Calculated properties

Y4Mg3Zn [P4/mmm] | r2SCAN | interband ε2 at 0.5 eV: 50 | interband ε2 at 0.75 eV: 25 | interband ε2 at 1 eV: 21 | interband ε2 at 1.25 eV: 22 | interband ε2 at 1.5 eV: 22 | interband ε2 at 2 eV: 16